First-principles data

DFT-r2SCAN predicts that N_{i} in trigonal W2C (P-31m) (ground-state site, N displaces host C from its site, 6-fold W coordination, ejected C off the lattice) has a vibrational energy ħω of N in the fixed host (lowest of three modes) of 56 meV, a vibrational energy ħω of N in the fixed host (middle of three modes) of 67 meV and a vibrational energy ħω of N in the fixed host (highest of three modes) of 74 meV.